Computed values

Compound	Symmetry	Functional	Bulk modulus [GPa]
Sc2Ta2C3	C2/m	r²SCAN	176
InPt₆Sc	P4/mmm	r²SCAN	219